Task: estimate the DFT-PBEsol result for intermetallic RuPt3 (I4/mmm).
Answer: ab-plane ρ × λ 4.949 10⁻¹⁶ Ω m² and ρλ along the c-axis 8.458 10⁻¹⁶ Ω m²